Computed values

According to DFT-r2SCAN, Ni5GeAs2 in Immm has a d$_{NN}$(Ni–As) of 2.33 angstrom and a d$_{NN}$(Ni–Ge) of 2.50 angstrom.
At the DFT-r2SCAN level, Rb2SmTmO4 in P2/m shows an effective mass m$_{n}$* for electrons 5° away from [10$\bar{1}$] of 0.49 m_0, an effective mass m$_{n}$* for electrons 2° away from [101] of 0.69 m_0 and an effective mass of electrons along the crystallographic b axis of 0.70 m_0.
According to DFT-HSE06, AlScY₂S₆ in R3 has a theoretical lowest direct bandgap of 3.18 eV and a theoretical E$_{g}$^SOC of 2.86 eV.
At the r2SCAN+rVV10 level, CuPtCl$_{5}$ in C2/c, no. 15 shows a D(E$_{F}$) with spin-orbit interaction of 0.56 per eV per atom and an E$_{coh}$ with spin-orbit coupling of 2.95 eV per atom.
At the DFT-HSE06 level, K$_{2}$Mg$_{2}$(SO$_{4}$)$_{3}$ in P2$_{1}$3, no. 198 shows a theoretical bandgap of 7.69 eV.
At the r2SCAN+rVV10 level, Ba$_{2}$MnGaSe$_{5}$ in Cmc2$_{1}$, no. 36 shows a theoretical width of the forbidden gap in the insulating spin sub-band of 1.56 eV.
According to DFT-r2SCAN, La3Ag2Sn4 in C2/m has a D(E$_{F}$) with spin-orbit interaction of 0.36 per eV per atom.
At the DFT-r2SCAN level, EuNbO$_{3}$ in Imma, no. 74 shows a width of the hyperbolic frequency range of 0.00 eV and a mean imaginary part of the interband dielectric function from 800 to 2500 nm of 6.6.